Simulation summary

Within r2SCAN meta-GGA, BaMnBiH (R-3m) is found to have a magnetization μ_0M (r2SCAN) of 0.00 T.